DFT results

Ti4AsPS4 (P2/m, monoclinic) | PET-OMAD-S (machine-learned potential) (remark: doubtful: it includes the strain energy of another functional's geometry) | excess enthalpy over a mechanical mixture of R-3m Ti2PS2 and R-3m Ti2AsS2 1.797 meV per atom